DFT results

| Crystal | System | Method | Remark | ¹¹⁵In quadrupole coupling C_Q (eQV_zz/h) [MHz] | η (EFG) |
|---|---|---|---|---|---|
| amorphous InGaZnO4 generated with a cooling rate of 3 K/ps | In atom (with a share of the trapped electrons; neighbours O at 2.13, 2.15 and 2.16 Å; nearest metal Ga at 2.60 Å; 2.11 Å from the defect) at an O vacancy holding one H (charge -1; as H on metal; the missing O was bonded to 1 Ga and 3 Zn; nearest metals Zn at 2.0 Å, Ga at 2.0 Å, In at 2.1 Å, Zn at 2.8 Å and Ga at 2.9 Å) | r²SCAN | such values missed their lab check, which had only other elements; a learned potential made the glass; metals trap two of the electrons, and in HSE06 such forms are almost never as stable as charge +1 | -342 | 0.79 |